With DFT (r2SCAN), we obtain for Fr$_{2}$SbF$_{8}$ in #12 a calculated smallest valence-to-conduction band separation at the same k-point of 2.43 eV and a calculated energy gap including spin-orbit interaction of 2.41 eV.